First-principles data

* orthorhombic ReW3 in Immm, #71: DFT (PBEsol) volume 15.4 Å³ per atom
* Br2FeGaO2, 2D sheet, in the FeGaO2Cl2 lattice: PBE+U net moment 0.00 μB per atom
* wurtzite boron nitride, (0001) in-plane biaxial strain of -0.75%: PET-OMAD-S (machine-learned potential) lowest optical phonon at the zone centre (negative if imaginary) 447.4 cm⁻¹
* trigonal NbS6Sn2 in P-3m1, #164, at 6 GPa: rVV10 lattice constant a 3.560 Å, lattice constant c 16.39 Å, density 4.825 g/cm³, mean distance to the nearest neighbour 2.545 Å, shortest distance from Nb to its first shell of neighbours 2.520 Å, longest distance from Nb to its first shell of neighbours 2.520 Å
* trigonal AgAlSb2Te5 in P3m1, #156: DFT-LDA volume 27.6 Å³ per atom
* monoclinic B4N6ScY in Cm, #8: PET-OMAD-S (machine-learned potential) bulk modulus 207 GPa
* trigonal Al5GaN6 in P31m, #157: GW (G₀W₀@PBE) calculated smallest direct gap 5.327 eV
* monoclinic AlN3Ti2 in C2/m, #12: PET-OMat-S (machine-learned potential) (remark: without LO-TO splitting) top optical phonon 640 cm⁻¹